* P-3m1 La2O3(0001) on P63/mmc InGaO3(10-10), fit 2: r2SCAN+rVV10 W_sep 1.10 J m⁻², shortest interatomic distance across the interface 1.93 Å, interfacial dipole shift -0.920 eV
* film of orthorhombic Mo₂C (101) on B3 AlSb (110): r2SCAN+rVV10 (remark: this method failed a lab check: work of separation) W_sep 2.52 J m⁻²
* Pnma GdScO3(110) on P21 Te2O5(001): r2SCAN+rVV10 W_sep 1.82 J m⁻², shortest interatomic distance across the interface 2.01 Å, interfacial dipole shift -2.16 eV
* film of body-centered cubic W (110) on cubic FeCo (110): r2SCAN+rVV10 W_sep 5.49 J m⁻², shortest interatomic distance across the interface 2.54 Å, work function of W minus that of FeCo -0.229 eV
* film of D8m W₅Si₃ (100) on orthorhombic AlGaN₂ (010) [wurtzite (10-10)]: r2SCAN+rVV10 (remark: this method failed a lab check: work of separation) W_sep 1.92 J m⁻²
* film of cubic HfN (100) on cubic SrO (100): r2SCAN+rVV10 (remark: this method failed a lab check: work of separation) W_sep 0.700 J m⁻²
* P4/mmm Ba2Nb5O9(001) on F-43m BeTe(100), fit 2: r2SCAN+rVV10 (remark: this method failed a lab check: work of separation) W_sep 1.52 J m⁻²
* Pmmn Ag3Sn(001) on P42/mnm MgSb2O6(100): r2SCAN+rVV10 (remark: this method failed a lab check: work of separation) W_sep 1.20 J m⁻²